Relaxed structures from a DFT study of interstitial H near the interface of pseudomorphic Si on Si0.75Ge0.25(001)

They can include metastable forms and reference structures, such as a clean host or a free molecule. Learned potentials proposed many of the starting structures, and made any amorphous part.

A periodic cell (Ge60HSi420, charge -1), relaxed in HSE06:
481
Lattice="12.287 12.287 0 -12.287 12.287 0 0 0 32.6992" pbc="T T T"
Si -0.614 1.874 0.69
Ge -1.845 5.528 0.712
Si 1.848 6.747 0.708
Si -6.766 8 0.704
Si 5.521 8.001 0.706
Ge -3.08 9.22 0.713
Ge 9.206 9.221 0.713
Ge 0.637 10.404 0.69
Si -7.977 11.673 0.713
Si 4.311 11.673 0.714
Si -4.298 12.892 0.685
Si 7.989 12.892 0.685
Si -0.616 14.159 0.689
Si -9.221 15.348 0.71
Si 3.068 15.346 0.707
Si -5.546 16.616 0.688
Si 6.743 16.616 0.686
Ge -1.847 17.814 0.713
Si 1.848 19.033 0.706
Ge 0.637 22.692 0.689
Si -6.121 6.168 2.043
Si 6.164 6.168 2.045
Si 2.432 17.181 2.046
Ge 0.016 0.028 2.078
Si -1.211 3.67 2.094
Si 2.43 4.897 2.05
Si -2.442 7.379 2.113
Si 1.245 8.558 2.1
Si -7.383 9.83 2.077
Si 4.903 9.83 2.079
Si -3.736 11.082 2.078
Si 8.55 11.082 2.079
Ge 0.013 12.314 2.077
Si -8.593 13.513 2.068
Si 3.694 13.514 2.069
Ge -4.909 14.754 2.072
Ge 7.38 14.755 2.072
Si -1.215 15.954 2.095
Si -2.444 19.665 2.111
Si 1.245 20.844 2.097
Si 0.612 4.319 3.443
Ge 4.289 5.55 3.422
Si -4.3 6.774 3.418
Si -9.217 9.222 3.447
Si -5.554 10.45 3.443
Si 6.733 10.45 3.445
Si 1.883 12.903 3.448
Si -6.768 14.099 3.442
Si 5.521 14.1 3.442
Si 0.613 16.601 3.437
Ge 4.291 17.835 3.418
Si -4.301 19.062 3.42
Si -3.034 3.063 3.455
Si -0.594 7.967 3.462
Si 3.07 9.221 3.45
Ge -1.884 11.675 3.482
Ge 10.403 11.679 3.48
Si -10.403 12.906 3.45
Si -3.037 15.347 3.458
Si -0.595 20.255 3.457
Ge 1.227 2.463 4.846
Ge -3.671 4.926 4.829
Si 0.013 6.136 4.835
Si 3.647 7.389 4.818
Si -4.92 8.597 4.762
Si 7.362 8.596 4.764
Si -1.205 9.799 4.806
Si -9.795 11.078 4.795
Si 2.49 11.079 4.796
Si -6.141 12.291 4.812
Si 6.145 12.292 4.813
Ge 1.222 14.745 4.843
Ge -7.372 15.944 4.849
Ge -3.674 17.212 4.828
Si 0.012 18.419 4.823
Si 3.647 19.675 4.812
Si -1.21 22.087 4.8
Si -2.478 13.545 4.867
Si 9.815 13.551 4.864
Ge 4.916 15.946 4.851
Si -0.643 1.848 6.237
Si -1.801 5.516 6.22
Si 1.845 6.745 6.2
Ge -6.753 7.958 6.17
Ge 5.531 7.959 6.177
Ge -3.063 9.162 6.17
Ge 0.634 10.458 6.196
Si -7.985 11.726 6.164
Si 4.299 11.725 6.164
Si -4.327 12.937 6.188
Si 7.965 12.944 6.18
Si -0.648 14.131 6.236
Si -5.52 16.58 6.228
Si 6.772 16.579 6.23
Si -1.797 17.801 6.209
Si 1.843 19.032 6.187
Ge -3.065 21.453 6.167
Ge 0.628 22.754 6.187
Si 3.061 3.087 6.259
Si 3.06 15.365 6.251
Si 1.221 20.863 7.536
Si 0.001 0.034 7.599
Si -1.22 3.688 7.6
Si 2.471 4.933 7.598
Si -2.467 7.314 7.58
Si 1.243 8.579 7.556
Ge -7.358 9.879 7.555
Ge 4.906 9.878 7.559
Ge -3.666 11.079 7.569
Ge 8.624 11.092 7.559
Si -0.001 12.317 7.596
Si -8.595 13.526 7.574
Si 3.69 13.524 7.576
Si -4.916 14.752 7.577
Si 7.372 14.75 7.579
Si -1.227 15.972 7.595
Si 2.453 17.21 7.579
Si -6.165 18.385 7.583
Si 6.14 18.394 7.582
Si -2.464 19.596 7.564
Si -4.305 6.707 8.922
Si 6.771 10.461 8.918
Si -10.434 12.928 8.936
Si 1.847 12.923 8.935
Si -6.761 14.162 8.927
Si 5.528 14.155 8.93
Si -3.078 15.349 8.946
Si 9.213 15.346 8.944
Si 0.62 16.595 8.948
Si 4.303 17.781 8.936
Si -4.305 18.983 8.889
Ge -0.624 20.282 8.949
Ge 3.034 21.518 8.947
Si 0.629 4.313 8.951
Si 4.296 5.54 8.976
Ge -0.613 7.985 8.954
Ge 3.056 9.182 8.993
Si -5.512 10.453 8.95
Si -1.812 11.683 8.973
Si 10.478 11.684 8.971
Ge 7.426 8.593 10.235
Si 1.268 2.479 10.298
Si -3.719 4.887 10.295
Si 0.053 6.138 10.335
Ge -4.902 8.58 10.315
Si -9.882 11.095 10.311
Si 2.391 11.081 10.295
Ge -6.107 12.319 10.316
Ge 6.17 12.306 10.318
Si -2.463 13.511 10.305
Si 9.82 13.509 10.305
Si 1.265 14.764 10.295
Si -7.381 15.972 10.309
Si 4.911 15.965 10.32
Si -3.728 17.179 10.292
Si 0.023 18.421 10.32
Ge 3.692 19.622 10.346
Si -1.229 9.851 10.35
Si -1.224 22.146 10.356
Ge 3.87 7.388 10.481
Ge -0.589 1.812 11.673
Si 3.076 3.088 11.689
Ge -1.86 5.56 11.66
Si 1.878 6.75 11.697
Si -6.737 7.944 11.725
Si -3.061 9.241 11.709
Si 9.217 9.244 11.691
Si 0.616 10.435 11.698
Ge -8.022 11.691 11.692
Ge 4.23 11.708 11.683
Si -4.253 12.914 11.72
Si 8.025 12.918 11.718
Ge -0.588 14.1 11.676
Si 3.068 15.383 11.689
Si -5.544 16.558 11.677
Si 6.749 16.582 11.682
Ge -1.874 17.85 11.665
Si 1.821 19.027 11.722
Si 0.622 22.731 11.694
Si 5.891 8.062 11.976
H 7.159 8.507 12.909
Si 1.244 8.589 13.035
Si -4.891 14.754 13.046
Si 7.385 14.761 13.045
Si 1.246 20.895 13.043
Ge -1.234 3.69 13.097
Si 2.459 4.917 13.062
Si -2.503 7.4 13.06
Ge -7.363 9.802 13.104
Ge 4.864 9.865 13.136
Si -3.675 11.066 13.074
Si 8.594 11.062 13.066
Si 0.011 12.242 13.082
Si -8.645 13.543 13.068
Si 3.636 13.556 13.067
Ge -1.234 15.98 13.096
Si 2.464 17.205 13.07
Si -6.134 18.33 13.114
Si 6.148 18.403 13.078
Si -2.519 19.695 13.054
Si 0.007 24.531 13.083
Si 0.652 4.295 14.43
Si 4.286 5.508 14.444
Si -4.312 6.761 14.438
Ge -0.629 8.016 14.417
Si -1.836 11.659 14.431
Si 10.437 11.659 14.419
Si -10.445 12.864 14.428
Si 1.842 12.865 14.431
Ge -6.76 14.134 14.438
Ge 5.524 14.133 14.441
Si 9.171 15.386 14.448
Si 0.649 16.586 14.435
Si 4.298 17.817 14.438
Si -4.315 19.038 14.44
Ge -0.637 20.303 14.411
Si 3.011 9.196 14.474
Si -5.492 10.452 14.463
Si 6.776 10.455 14.457
Si -3.112 15.39 14.457
Si 3.043 21.477 14.463
Ge 1.24 2.439 15.82
Si -3.699 4.932 15.809
Ge 0.018 6.126 15.829
Si 3.691 7.362 15.801
Si -4.907 8.6 15.805
Si 7.37 8.599 15.792
Si -1.241 9.858 15.827
Si -9.838 11.042 15.803
Si 2.442 11.046 15.815
Si -6.148 12.263 15.825
Si 6.148 12.264 15.831
Ge -2.48 13.516 15.811
Ge 9.803 13.515 15.81
Ge 1.238 14.727 15.821
Si -7.374 15.997 15.834
Si 4.914 16.004 15.823
Si -3.687 17.223 15.82
Ge 0.013 18.418 15.831
Si 3.689 19.65 15.809
Si -1.25 22.147 15.82
Si -0.627 1.843 17.205
Si -1.868 5.515 17.186
Si 1.883 6.763 17.196
Si -6.755 7.992 17.157
Si 5.534 7.992 17.154
Si -3.075 9.214 17.171
Si 9.2 9.211 17.164
Si 0.605 10.457 17.178
Si -7.999 11.659 17.163
Si 4.291 11.665 17.163
Si -4.337 12.886 17.198
Si 7.948 12.895 17.204
Si -0.626 14.131 17.21
Si -9.184 15.361 17.199
Si 3.103 15.369 17.194
Si -5.525 16.599 17.172
Si 6.756 16.602 17.171
Si -1.863 17.796 17.197
Si 1.878 19.05 17.199
Si 0.604 22.739 17.164
Si -1.24 3.686 18.543
Si 2.466 4.913 18.542
Si -6.145 6.154 18.524
Si 6.141 6.152 18.52
Si -2.459 7.372 18.526
Si 1.232 8.608 18.525
Si -7.378 9.825 18.521
Si 4.909 9.826 18.517
Si -3.697 11.048 18.535
Si 8.59 11.048 18.531
Si -0.007 12.286 18.543
Si 12.282 12.283 18.535
Si -8.595 13.504 18.529
Si 3.693 13.509 18.526
Si -4.926 14.749 18.528
Si 7.364 14.756 18.531
Si 2.466 17.201 18.544
Si -2.461 19.661 18.523
Si 1.229 20.898 18.523
Si -1.235 15.972 18.552
Si 0.612 4.304 19.881
Si 4.308 5.532 19.886
Si -4.303 6.763 19.879
Si -0.612 7.985 19.874
Si -9.218 9.219 19.879
Si 3.072 9.22 19.879
Si -5.539 10.438 19.883
Si 6.748 10.438 19.879
Si -1.852 11.668 19.885
Si 10.436 11.666 19.879
Si -10.445 12.9 19.879
Si 1.845 12.905 19.88
Si -6.759 14.127 19.885
Si 5.528 14.13 19.884
Si -3.083 15.354 19.887
Si 9.206 15.358 19.889
Si 0.616 16.589 19.888
Si 4.307 17.82 19.887
Si -4.304 19.05 19.876
Si -0.615 20.273 19.872
Si 1.226 2.458 21.229
Si -3.69 4.919 21.233
Si 0 6.146 21.231
Si 3.685 7.376 21.231
Si -4.92 8.6 21.236
Si 7.367 8.6 21.232
Si -1.231 9.825 21.23
Si -9.83 11.06 21.233
Si 2.459 11.062 21.231
Si -6.145 12.284 21.234
Si 6.144 12.285 21.23
Si -2.465 13.512 21.236
Si 9.825 13.511 21.232
Si 1.229 14.745 21.235
Si -7.373 15.973 21.234
Si 4.915 15.974 21.235
Si -3.693 17.204 21.229
Si -0.001 18.434 21.231
Si 3.684 19.663 21.233
Si -1.232 22.113 21.229
Si -0.617 1.842 22.579
Si 3.068 3.074 22.581
Si -1.844 5.531 22.581
Si 1.842 6.761 22.582
Si -6.762 7.987 22.586
Si 5.526 7.987 22.584
Si -3.074 9.214 22.584
Si 9.212 9.213 22.582
Si 0.613 10.445 22.58
Si -7.989 11.674 22.584
Si 4.3 11.675 22.583
Si -4.304 12.897 22.587
Si 7.985 12.897 22.584
Si -0.618 14.129 22.582
Si 3.071 15.361 22.585
Si -5.531 16.586 22.584
Si 6.757 16.587 22.586
Si -1.846 17.817 22.579
Si 1.841 19.048 22.583
Si 0.611 22.731 22.58
Si -0.003 0.001 23.932
Si -1.23 3.686 23.931
Si 2.455 4.917 23.932
Si 6.141 6.143 23.933
Si -2.459 7.371 23.934
Si 1.227 8.604 23.933
Si -7.374 9.831 23.934
Si 4.914 9.831 23.932
Si -3.687 11.056 23.937
Si 8.601 11.056 23.935
Si -0.002 12.287 23.933
Si -8.604 13.518 23.932
Si 3.685 13.518 23.933
Si -4.916 14.743 23.934
Si 7.373 14.742 23.933
Si -1.231 15.974 23.931
Si 2.455 17.204 23.934
Si 6.141 18.43 23.935
Si -2.46 19.658 23.932
Si 1.226 20.89 23.934
Si 0.612 4.303 25.283
Si 4.298 5.529 25.282
Si -4.301 6.756 25.285
Si -0.616 7.988 25.284
Si -9.218 9.218 25.283
Si 3.071 9.219 25.282
Si -5.531 10.443 25.286
Si 6.757 10.443 25.285
Si -1.843 11.674 25.287
Si 10.443 11.674 25.286
Si -10.447 12.904 25.283
Si 1.841 12.904 25.283
Si -6.76 14.13 25.283
Si 5.529 14.129 25.283
Si -3.073 15.357 25.284
Si 9.215 15.357 25.284
Si 0.612 16.59 25.284
Si 4.298 17.816 25.284
Si -4.301 19.042 25.283
Si -0.617 20.274 25.284
Si 1.228 2.461 26.635
Si -3.689 4.911 26.635
Si -0.002 6.145 26.636
Si 3.684 7.374 26.63
Si -4.914 8.599 26.634
Si 7.373 8.599 26.633
Si -1.228 9.831 26.636
Si -9.83 11.062 26.633
Si 2.457 11.062 26.632
Si -6.147 12.287 26.634
Si 6.142 12.286 26.634
Si -2.458 13.517 26.639
Si 9.83 13.517 26.638
Si 1.228 14.748 26.635
Si -7.374 15.973 26.632
Si 4.914 15.972 26.632
Si -3.69 17.198 26.635
Si -0.003 18.431 26.636
Si 3.684 19.661 26.631
Si -1.229 22.117 26.636
Si -0.613 1.847 27.988
Si 3.073 3.074 27.985
Si -1.846 5.526 27.985
Si 1.844 6.761 27.983
Si -6.758 7.983 27.979
Si 5.529 7.984 27.979
Si -3.072 9.217 27.986
Si 9.214 9.217 27.986
Si 0.617 10.446 27.983
Si -7.989 11.675 27.987
Si 4.298 11.674 27.986
Si -4.305 12.902 27.985
Si 7.983 12.901 27.985
Si -0.613 14.134 27.989
Si 3.073 15.361 27.985
Si -5.534 16.584 27.986
Si 6.754 16.584 27.986
Si -1.847 17.812 27.985
Si 1.843 19.048 27.983
Si 0.616 22.733 27.983
Si -1.229 3.688 29.344
Si 2.459 4.92 29.333
Si 6.135 6.141 29.333
Si -2.463 7.369 29.331
Si 1.233 8.605 29.334
Si -7.369 9.826 29.328
Si 4.918 9.826 29.328
Si -3.687 11.062 29.338
Si 8.6 11.061 29.338
Si -12.282 12.289 29.334
Si 0.006 12.289 29.334
Si -8.601 13.52 29.339
Si 3.687 13.52 29.339
Si -4.922 14.742 29.339
Si 7.367 14.741 29.339
Si -1.23 15.975 29.344
Si 2.459 17.206 29.333
Si 6.135 18.427 29.333
Si -2.464 19.656 29.332
Si 1.233 20.891 29.334
Si 0.622 4.306 30.687
Si 4.295 5.532 30.695
Si -4.311 6.759 30.679
Si -0.615 7.983 30.673
Si -9.204 9.21 30.684
Si 3.083 9.211 30.685
Si -5.534 10.446 30.684
Si 6.753 10.446 30.684
Si -1.839 11.681 30.681
Si 10.448 11.681 30.682
Si -10.441 12.903 30.69
Si 1.846 12.902 30.69
Si -6.763 14.132 30.699
Si 5.526 14.131 30.698
Si -3.079 15.355 30.689
Si 9.209 15.355 30.689
Si 0.622 16.592 30.687
Si 4.296 17.818 30.694
Si -4.312 19.046 30.68
Si -0.616 20.269 30.673
Si 1.233 2.462 32.041
Si -3.712 4.913 32.024
Si 0.022 6.157 32.031
Si -4.944 8.595 32.028
Si 7.342 8.595 32.029
Si -1.231 9.826 32.006
Si -9.788 11.062 32.025
Si 2.499 11.063 32.027
Si -6.144 12.284 32.045
Si 6.144 12.284 32.045
Si -2.454 13.517 32.045
Si 9.834 13.517 32.046
Si 1.232 14.748 32.041
Si 4.903 15.975 32.049
Si -3.714 17.199 32.024
Si 0.021 18.442 32.031
Si -1.231 22.113 32.006
Si 3.685 7.373 32.054
Si -7.386 15.976 32.051
Si 3.685 19.66 32.053
